{"formula": "the second intermediate in the aqueous cleavage of the Si-As bond of SiF3-AsH2 (a cluster model of arsenic-doped silicon) by HF", "case": "3 further explicit waters, etchant at 1 mol/L, associative path; at this point: adduct", "xc": "ωB97M-V/SMD//B3LYP-D4", "Si-As Wiberg bond order (bond to the leaving group)": 0.79, "intrinsic atomic orbital charge on the central Si [e]": 1.74, "intrinsic atomic orbital charge on the leaving As [e]": -0.24, "Si-O Wiberg bond order (new bond)": 0.32}